DFT results

Q: What does BLYP+U give for Mn2SeSO8 (space group Amm2) (remark: doubtful: it includes the strain energy of another functional's geometry)?
A: The mixing energy relative to MnSO4 and MnSeO4 in the Cmcm structure is 6.711 meV per atom.